Co(0001) (clean surface), surface Co atom (bonded to 9 Co, and to Cl of the adsorbate; 0.1 Å above the adsorbate-free surface's top heavy atom; one of 3 alike) beside adsorbed atomic Cl, coverage 1.19 per nm² by PBEsol ΔSCF on r2SCAN+rVV10 geometries (remark: its calibration, in a metal, may not carry over; about the mean of a spin-split line) -> EB(Co 2p3/2) (EF = 0, calibrated to one experimental line) 778.14 eV